Simulation summary

We ran optB88-vdW//rev-vdW-DF2 on the surface reaction AlBr2I* → AlBrI* + Br* on the Al-terminated γ-TiAl(110) surface (remark: the same calculation in rev-vdW-DF2 missed its lab check) and found that its barrier height from the adsorbed reactant to the transition state is 0.07 eV and its transition-state level on the energy profile, with the gas-phase reactant as zero is -2.09 eV. When the reaction Cu(dmap)2* → Cu(CH3N(CH3)CH2C(CH3)O)(dmap)* + H* on Al-terminated θ-CuAl2(001) precovered with 1.1 dmap per nm² (1.83 nm² cell, dmap: 1-dimethylamino-2-propoxide) is calculated with optB88-vdW//rev-vdW-DF2 (remark: the same calculation in rev-vdW-DF2 missed its lab check on clean surfaces' barriers; the surface itself rearranges), the barrier height from the adsorbed reactant to the transition state is 1.50 eV and the transition-state level on the energy profile, with the gas-phase reactant as zero is -3.17 eV. When dissociation of adsorbed SiCl3 into SiCl2* and Cl* on Si-terminated C54 TiSi2(111) is calculated with rev-vdW-DF2 (remark: this method missed its lab check), the barrier height from the adsorbed reactant to the transition state is 0.19 eV. When decomposition of adsorbed Ir(CH2CHCH2)(CO)2 to adsorbed Ir(CO)2 and adsorbed CH2CHCH2 on the Ir(211) surface is calculated with rev-vdW-DF2 (remark: this method missed its lab check), the barrier height from the adsorbed reactant to the transition state is 0.35 eV. When the conversion of one adsorbed N2H4 to 2 adsorbed NH2 species on the ruthenium (0001) surface precovered by NH at an areal density of 5.9 per nm² (1.02 nm² cell) is calculated with RPBE//rev-vdW-DF2, the barrier height from the adsorbed reactant to the transition state is 0.32 eV and the ΔEa,app (covered − clean), with gas-phase reference states is 0.51 eV. We ran rev-vdW-DF2 on CNH(a) → CN(a) + H(a) on Ti5Si3(0001)-Si/Ti (remark: this method missed its lab check; the program warned about an electronic state) and found that its barrier height from the adsorbed reactant to the transition state is 1.04 eV. When the RuO3(OH)* → RuO4* + H* step on ruthenium/silicon-terminated CsCl-type RuSi(110) is calculated with r²SCAN+rVV10//rev-vdW-DF2 (remark: the same calculation in rev-vdW-DF2 missed its lab check), the barrier height from the adsorbed reactant to the transition state is 1.26 eV. We ran r²SCAN+rVV10//rev-vdW-DF2 on surface decomposition of AlH2Br* to AlH2* + Br* on the Al termination of Al3Ti(110) (remark: the same calculation in rev-vdW-DF2 missed its lab check; the top lies below the separated reactants or products) and found that its barrier height from the adsorbed reactant to the transition state is 0.28 eV and its transition-state level on the energy profile, with the gas-phase reactant as zero is -1.92 eV. When the reaction CH3C(CH3)NH* → CH3C(CH3)N* + H* on N/Ti-terminated TiN(100) is calculated with r²SCAN+rVV10//rev-vdW-DF2 (remark: the same calculation in rev-vdW-DF2 missed its lab check), the barrier height from the adsorbed reactant to the transition state is 1.11 eV and the transition-state level on the energy profile, with the gas-phase reactant as zero is -0.04 eV. We ran optB88-vdW//rev-vdW-DF2 on the reaction C2H2* → 2 CH* on Si-terminated tetragonal MoSi2(112) precovered with 7.3 Si per nm² (1.24 nm² cell) (remark: the same calculation in rev-vdW-DF2 missed its lab check on clean surfaces' barriers; the surface itself rearranges; the layer rearranges into a lower form than its reference; the barrier may be too high, as the path starts above the reactants' lowest state; counts from the reactant's rearranged layer; the top may be too high, as its layer is in a higher form than the reactant's; the search may have missed a lower arrangement of the layer) and found that its barrier height from the adsorbed reactant to the transition state is 1.97 eV. We ran rev-vdW-DF2 on the surface reaction SiH4* → SiH3* + H* on the Si-terminated PtSi(011) surface (axes b < a < c) (remark: this method missed its lab check) and found that its barrier height from the adsorbed reactant to the transition state is 0.40 eV and its transition-state level on the energy profile, with the gas-phase reactant as zero is 0.18 eV. When *SiF3 → *SiF2 + *F over W(110) is calculated with RPBE//rev-vdW-DF2, the barrier height from the adsorbed reactant to the transition state is 0.60 eV. When TaNI* dissociation into TaI* and N* on the N-terminated ε-TaN(10-11) surface is calculated with rev-vdW-DF2 (remark: this method missed its lab check; the saddle has no imaginary mode on a rigid slab), the barrier height from the adsorbed reactant to the transition state is 1.38 eV. When RhCl(CO)2* → RhCl(CO)* + CO* on Rh(111) precovered with 6.0 Cl atoms/nm² (1.01 nm² cell) is calculated with optB88-vdW//rev-vdW-DF2 (remark: the same calculation in rev-vdW-DF2 missed its lab check on clean surfaces' barriers; an adsorbed state may be short-lived), the barrier height from the adsorbed reactant to the transition state is 0.50 eV. When Al(CH3CH(CH2)CH3)Br* → AlBr* + CH3CH(CH2)CH3* on the Al/Sc-terminated Al3Sc(111) surface is calculated with RPBE//rev-vdW-DF2, the barrier height from the adsorbed reactant to the transition state is 1.16 eV. We ran optB88-vdW//rev-vdW-DF2 on the reaction MoCp(CO)3* → Mo(CO)3* + (Cp)* on Mo(110) (remark: the same calculation in rev-vdW-DF2 missed its lab check; DFT didn't follow the whole path) and found that its barrier height from the adsorbed reactant to the transition state is 2.57 eV. We ran optB88-vdW//rev-vdW-DF2 on bond scission in adsorbed HfNCl2 yielding HfCl2* + N* on the Hf/N termination of HfN(100) (remark: the same calculation in rev-vdW-DF2 missed its lab check; the program warned about an electronic state) and found that its barrier height from the adsorbed reactant to the transition state is 3.02 eV. When the reaction CH3CCH2* → CH2CCH2* + H* on Ni/Si-terminated NiSi(111) is calculated with RPBE//rev-vdW-DF2, the barrier height from the adsorbed reactant to the transition state is 1.64 eV. We ran RPBE//rev-vdW-DF2 on surface decomposition of OSiO* to SiO* + O* on the Al termination of Al3Ta(110) (remark: the surface itself rearranges; only an estimate, as no saddle converged; the top lies below the separated reactants or products) and found that its barrier height from the adsorbed reactant to the transition state is 0.72 eV. When breakdown of CCHC already adsorbed on nickel (111) into CHC* and adsorbed C is calculated with RPBE//rev-vdW-DF2, the barrier height from the adsorbed reactant to the transition state is 1.33 eV. When the reaction AlH2(iPr-amd)* → AlH2* + iPr-amd* on Cu(111) (iPr-amd: N,N'-diisopropylacetamidinate) is calculated with RPBE//rev-vdW-DF2 (remark: only an estimate, as no saddle converged), the barrier height from the adsorbed reactant to the transition state is 2.95 eV and the transition-state level on the energy profile, with the gas-phase reactant as zero is 2.46 eV. When the reaction Nb(CH3NCH2)(N(CH3)2)4* → Nb(N(CH3)2)4* + CH3NCH2* on Si-terminated NbSi2(10-12) is calculated with rev-vdW-DF2 (remark: this method missed its lab check; the barrier may be far too high, as the path may not begin at the reactant's lowest pose), the barrier height from the adsorbed reactant to the transition state is 0.74 eV. When the elementary step cyclo[CH2CH2CHCHCH]* → c-C5H6* + H* on NiAl(110) (Al/Ni termination) is calculated with optB88-vdW//rev-vdW-DF2 (remark: the same calculation in rev-vdW-DF2 missed its lab check), the barrier height from the adsorbed reactant to the transition state is 0.69 eV. We ran r²SCAN+rVV10//rev-vdW-DF2 on the reaction MoONCl* → MoON* + Cl* on Mo/N-terminated β-Mo2N(001) (remark: the same calculation in rev-vdW-DF2 missed its lab check) and found that its barrier height from the adsorbed reactant to the transition state is 0.58 eV.